[r²SCAN] FeRhAs4 (space group P2/m): largest local moment = 1.04 μB, μ_0M = 0.00 T, Fermi-level spin polarization magnitude = 0.00 %, energy by which FM order is favored over the best competing order = -8 meV per magnetic atom